crystal  symmetry  system  functional  remark  result
gaseous TiMeF3⁺  -  doublet, cation of: trifluoro(methyl)titanium  ωB97X-D3(BJ)  -  Ti Hirshfeld charge 0.97 e; Hirshfeld fragment charge of the CH3 ligand 0.43 e; Hirshfeld atomic charge of each F -0.13 e; spin population (Hirshfeld) of the titanium atom 0.27; Hirshfeld spin population on the methyl ligand 0.74; per-atom F Hirshfeld spin population 0.00
SiCl4 on F-terminated TiN(111), with a full F layer occupying the next N layer's sites  -  adsorbed as the whole molecule, 1.08 per square nanometre  r2SCAN+rVV10  an idealized termination  substrate deformation energy E_def,sub 0.00 eV; adsorbate distortion energy 0.00 eV; adsorbate-surface interaction energy E_int at the adsorbed geometry -0.39 eV; change in nonlocal dispersion energy on adsorption -0.32 eV; change in zero-point energy upon adsorption 0.01 eV; highest harmonic wavenumber of the adsorbate 617 1/cm
NiSi(010) surface step CH3CHCHC(ad) → CH3CCHC(ad) + H(ad) (Ni/Si-terminated, cell edges b < a < c)  -  -  rev-vdW-DF2  not checked against measurements  energy of reaction with all species adsorbed separately 0.10 eV
bare Ru(0001)  -  reaction HfCl4 → HfCl3* + Cl* at a full inhibitor layer of aniline (bound by aniline → C6H6N* + ½ H2; 1.9 per nm²), 1.57 nm² cell  r2SCAN+rVV10  -  reacting Hf–Cl bond distance at the saddle point 3.03 Å; reacting Hf–Ru bond distance at the saddle point 3.76 Å; reacting Cl–Ru bond distance at the saddle point 2.60 Å
the reaction SiCl2OC(CH3)(CHC(CH3)(O))* → acac* + SiCl2* on Ru/Si-terminated CsCl-type RuSi(110)  -  acac: acetylacetonate  harmonic transition-state theory on r2SCAN+rVV10//rev-vdW-DF2  the same calculation in rev-vdW-DF2 missed its lab check on barriers  decadic logarithm of the forward rate coefficient in s⁻¹ at 200 °C -0.2; decadic logarithm of the forward rate coefficient in s⁻¹ at 300 °C 2.1; decadic logarithm of the forward rate coefficient in s⁻¹ at 400 °C 3.7; 300 °C reverse rate constant per site at unit coverages, log10(k/s⁻¹) 8.3
elementary step SiH2Br2* + * → SiH2Br* + Br* on Mo(110)  -  -  optB88-vdW//rev-vdW-DF2  the same calculation in rev-vdW-DF2 missed its lab check; it probably has a faster way to split; further bonds break past the saddle  forward barrier Ea,fwd, referenced to the adsorbed reactant 0.09 eV; apparent activation barrier, referenced to the gas-phase reactant -2.49 eV
low quartz (silica)  -  Ir in an interstitial position, spin-polarized, total moment 1 μB at charge state 0 and 0 μB at charge state -1  DD-r2SCAN  -  trap level Et − Ev (0/1−) 7.30 eV; trap depth Ec − Et (0/1−) 3.28 eV
N2 adsorbed on Si(100)-(2×1), with one Cl on each dimer atom  -  coverage 0.85 per nm², intact  ωB97M-V//r2SCAN+rVV10  not checked against measurements  electronic adsorption energy ΔE_ads, exothermic negative -0.10 eV
indium gallium oxide (amorphous, 1 In per 5 Ga)  -  O atom (bonded to 2 Ga; to 1 In and 2 Ga without the defect; 1.52 Å from the defect) at interstitial H (charge -1; as a hydroxyl; nearest metals Ga at 2.5 Å, Ga at 2.5 Å, Ga at 2.7 Å, Ga at 3.0 Å and Ga at 3.1 Å)  DFT-r2SCAN  such values missed their lab check; a learned potential made the glass; metals trap two of the electrons, and in HSE06 such forms are almost never as stable as charge +1; includes a lasting rearrangement of the glass  NQCC C_Q for ¹⁷O 4.20 MHz; EFG asymmetry parameter η 0.54
InGaZnO4 (IGZO)  P2/m  F in an interstitial position, row-ordered Ga/Zn, charge state -1  DFT-r2SCAN  -  net Bader charge of one gallium atom located 2.0 Å from the centre of the defect 1.98 e; average Bader charge of 2 Zn atoms 2.0 Å from the defect center 1.38 e; average Bader charge of 6 O atoms 2.4 Å from the defect center -1.28 e; average Bader charge of 3 In atoms 3.0 Å from the defect center 1.94 e; average Bader charge of 2 O atoms 3.4 Å from the defect center -1.31 e; net Bader charge of one oxygen atom located 3.6 Å from the centre of the defect -1.31 e
O_i defect in amorphous Ga-Zn oxide, cation ratio Ga:Zn = 1:5  -  where at net charge 0 the defect is a peroxide dumbbell, its two O ends bound to Zn at 2.03/2.04/2.06 Å and 1.93/2.10 Å respectively  DFT-r2SCAN  a learned potential made the glass; not checked against measurements, and a related check on crystals missed; one site in one model  trap level Et − Ev (0/2−) 0.67 eV
hydroxylated (-111) face of monoclinic-phase HfO2 bearing 2.3 terminal and 2.3 bridging OH groups per square nanometer  -  surface O atom (bonded to H and Hf, and to Si of the adsorbate; donating an H bond to Cl; 0.1 Å above the adsorbate-free surface's top heavy atom) beside reacted SiCl4 (split into Cl3Si (on Hf and O) and Cl (on Hf)), adsorption density 0.76 nm⁻²  r2SCAN on r2SCAN+rVV10 geometries  other products may be lower  ground-state q_Bader(O) -1.52 e; final-state Bader charge of O, including the core-hole charge -0.94 e
gaseous IrFCl2⁻  -  doublet, anion of: dichlorofluoroiridium  ωB97X-D3(BJ)  -  harmonic wavenumber of normal mode 1 of 6 in order of increasing frequency 94 1/cm; harmonic wavenumber of normal mode 2 of 6 in order of increasing frequency 103 1/cm; harmonic wavenumber of normal mode 3 of 6 in order of increasing frequency 183 1/cm; harmonic wavenumber of normal mode 4 of 6 in order of increasing frequency 348 1/cm; harmonic wavenumber of normal mode 5 of 6 in order of increasing frequency 387 1/cm; harmonic wavenumber of normal mode 6 of 6 in order of increasing frequency 558 1/cm
SrHfO3 in the perovskite structure with 1 Sc and 1 F substituting for Hf and O, respectively, per 8 f.u.  -  stress-free P1 cell, most stable ordering found, pseudocubic frame with a ≤ b ≤ c  DFT (LDA)  the same calculation in PBEsol on the r2SCAN+rVV10 structure missed its lab check  electronic dielectric constant along a 4.30; clamped-ion permittivity along the b axis 4.41; ε^∞_cc 4.42
an interstitial O2 molecule in amorphous In-Ga oxide (In:Ga = 1:1)  -  at a site beside a void where it rests at charge 0 as a triplet O2 molecule, with O bonded to In at 2.43 Å, and O bonded to In at 2.42 Å  HISS  a learned potential made the glass; not checked against measurements, and a related check on crystals missed; one site in one model  trap depth Ec − Et (0/2−) 1.00 eV; trap depth Ec − Et (0/1−) 1.45 eV; trap depth Ec − Et (1−/2−) 0.55 eV
SnF4 (001)  -  reaction Sn(acac)3* + F* + Hacac(g) → Sn(acac)4* + HF(g) at a top Sn atom (originally bonded to 6 F), A = 1.65 nm² per surface cell  ωB97M-V//r2SCAN+rVV10  not checked against measurements; a state is an ion pair, not a neutral adsorbed molecule; a state may be metastable; crowded by its periodic images  ΔE_rxn for the ligand-uptake step 0.14 eV